Calculated properties

compound & symmetry & system & functional & remark & stretching force constant between Er and Si (the 3 nearest Si among the neighbors of Er and of its starting site) [eV/Å²] & stretching force constant between Er and Si (the 4th nearest Si among the neighbors of Er and of its starting site) [eV/Å²] \\
\hline
diamond cubic Si & Fd-3m & Er on Si's site, charge -1, Er relaxed off the site & HSE06 & from a small supercell, whose images affect the defect strongly; rough, as an atom is too loosely held to be harmonic & 6.2 & 4.6 \\